First-principles data

| formula | case | theory | remark | ΔE_seg for the most stable segregation site, bulk Cu substitutional reference (negative = attractive) [eV] |
|---|---|---|---|---|
| Si-doped Σ5 (001) twist grain boundary in fcc Cu | 0.64 nm² per solute atom | r2SCAN | this method missed its lab check | -0.14 |